Computed values

- noncentrosymmetric orthorhombic Pca2₁ polymorph of Hf<sub>0.5</sub>Zr<sub>0.5</sub>O<sub>2</sub>, (001) film, +2% epitaxial strain, one Hf<sub>16</sub>Zr<sub>16</sub>O<sub>64</sub> SQS supercell: r2SCAN+rVV10 mean atomic charge of Hf from Bader analysis 2.74 e, mean atomic charge of Zr from Bader analysis 2.69 e, mean atomic charge of O from Bader analysis -1.36 e
- monoclinic P21/c HfO<sub>2</sub> with uncompensated V_O on 1.56% of the O sites, in its most stable orientation for a coherent match to the (001) plane of the polar polymorph under -2% biaxial strain, Hf<sub>32</sub>O<sub>63</sub> supercell: r2SCAN+rVV10 mean atomic charge of Hf from Bader analysis 2.67 e, mean atomic charge of O from Bader analysis -1.36 e
- noncentrosymmetric orthorhombic Pca2₁ polymorph of HfO<sub>2</sub>, epitaxial constraint: polar phase (111), biaxial strain +3%, orientation chosen by lowest energy for this phase: r2SCAN+rVV10 mean atomic charge of Hf from Bader analysis 2.74 e, mean atomic charge of O from Bader analysis -1.37 e
- monoclinic (P21/c) HfO2 with N on 1.56% of the anion sites and F on 1.56% of the anion sites, Hf<sub>32</sub>O<sub>62</sub>NF supercell, zero stress: r2SCAN+rVV10 mean atomic charge of Hf from Bader analysis 2.72 e, mean atomic charge of O from Bader analysis -1.36 e, mean atomic charge of N from Bader analysis -1.74 e, mean atomic charge of F from Bader analysis -0.81 e
- non-polar orthorhombic (Pbcn) HfO2 with uncompensated vacancies on 6.25% of the O sites, Hf<sub>32</sub>O<sub>60</sub> supercell, zero stress: r2SCAN+rVV10 mean atomic charge of Hf from Bader analysis 2.57 e, mean atomic charge of O from Bader analysis -1.37 e
- monoclinic P21/c HfO<sub>2</sub> with uncompensated V_O on 3.12% of the O sites, in its most stable orientation for a coherent match to the (001) plane of the polar polymorph under 0% biaxial strain, Hf<sub>32</sub>O<sub>62</sub> supercell: r2SCAN+rVV10 mean atomic charge of Hf from Bader analysis 2.64 e, mean atomic charge of O from Bader analysis -1.36 e
- non-polar orthorhombic (Pbcn) Hf0.75Zr0.25O2 with uncompensated vacancies on 3.12% of the O sites, 0 GPa, Hf<sub>24</sub>Zr<sub>8</sub>O<sub>62</sub> quasirandom supercell, single configuration: r2SCAN+rVV10 mean atomic charge of Hf from Bader analysis 2.69 e, mean atomic charge of Zr from Bader analysis 2.52 e, mean atomic charge of O from Bader analysis -1.37 e
- monoclinic (P21/c) HfO2 with uncompensated vacancies on 1.56% of the O sites, stress-free, Hf32O63 cell: r2SCAN+rVV10 mean atomic charge of Hf from Bader analysis 2.68 e, mean atomic charge of O from Bader analysis -1.36 e
- Pca2₁ Hf<sub>0.5</sub>Zr<sub>0.5</sub>O<sub>2</sub> with an uncompensated oxygen-vacancy concentration of 1.56% of the O sublattice, (001) film, 0% epitaxial strain, one Hf<sub>16</sub>Zr<sub>16</sub>O<sub>63</sub> SQS supercell: r2SCAN+rVV10 mean atomic charge of Hf from Bader analysis 2.73 e, mean atomic charge of Zr from Bader analysis 2.61 e, mean atomic charge of O from Bader analysis -1.36 e
- antipolar Pbca-Hf<sub>0.5</sub>Zr<sub>0.5</sub>O<sub>2</sub> with 3.12% O-site vacancies that are not charge-compensated, 0 GPa, Hf<sub>16</sub>Zr<sub>16</sub>O<sub>62</sub> quasirandom supercell, single configuration: r2SCAN+rVV10 mean atomic charge of Hf from Bader analysis 2.72 e, mean atomic charge of Zr from Bader analysis 2.55 e, mean atomic charge of O from Bader analysis -1.36 e